Simulation summary

We ran ωB97M-V/SMD//B3LYP-D4 on the aqueous cleavage of the Si-Si bond of Si(OSiH3)2(SiH3)-SiH3 (a cluster model of silicon under its native oxide) by F⁻ (3 extra explicit H2O, [etchant] = 1 M, associative pathway) (remark: this method missed its lab check; no saddle was found, so a constrained structure stands in for it) and found that its relative Gibbs energy of TS1 (Si-F formation, 25 °C, separated reactants taken as zero) is 72.0 kJ/mol.

We ran PBE0-D3(BJ)/SMD//B3LYP-D4 on the rupture of the Si–N linkage of SiF3–N(SiH3)2 (a molecular model of silicon nitride) on reaction with the F⁻ ion in water (3 extra explicit H2O, [etchant] = 1 M, associative pathway) (remark: this method missed its lab check; no saddle was found, so a constrained structure stands in for it; in ωB97M-V/SMD it lies below a neighboring minimum, so is no barrier from that side) and found that its relative Gibbs energy of TS1 (Si-F formation, 25 °C, separated reactants taken as zero) is 36.4 kJ/mol.

When the aqueous Si(SiH3)3–Cl + F⁻ reaction (Si–Cl scission, cluster model of Si after halogen etching) (2 extra explicit H2O, [etchant] = 1 M, associative pathway) is calculated with PBE0-D3(BJ)/SMD//B3LYP-D4 (remark: this method missed its lab check; no saddle was found, so a constrained structure stands in for it; in ωB97M-V/SMD it lies below a neighboring minimum, so is no barrier from that side), the relative Gibbs energy of TS1 (Si-F formation, 25 °C, separated reactants taken as zero) is 28.2 kJ/mol.

We ran PBE0-D3(BJ)/SMD//B3LYP-D4 on the aqueous WO2(OH)-OWO2OH + HF reaction (W–O cleavage, WO3 cluster model) (explicit solvation by 3 further H2O, 1 mol dm⁻³ etchant, mechanism in which the metal first coordinates the new ligand) (remark: this method missed its lab check; in ωB97M-V/SMD it lies below a neighboring minimum, so is no barrier from that side; includes the metal's uptake of water; the metal may hold too few waters; forms with a further bridge, which can be much lower, were left out) and found that its relative Gibbs energy of TS1 (W-F formation, 25 °C, separated reactants taken as zero) is -6.6 kJ/mol.